Simulation summary

[PBEsol] Mn₂Y₂S₇ (No. 227), spin polarization neglected: energy referenced to the solution from a ferromagnetic initial guess = 932.1 meV per Mn atom
[PBE] Mn2HgTe3 (I-4m2), no spin (remark: doubtful: it includes the strain energy of another functional's geometry): energy referenced to the solution from a ferromagnetic initial guess = 1483 meV per Mn atom